Simulation summary

Calculations on monoclinic ordered W0.25Mo0.75Se0.25S0.25Te1.5 (#6) with PET-MAD-S 1.6 (machine-learned potential) (remark: doubtful: it includes the strain energy of another functional's geometry) yield an alloy formation enthalpy from the Pm parent compounds WMo3Se2Te6 and WMo3S2Te6 of -0.541 meV/atom.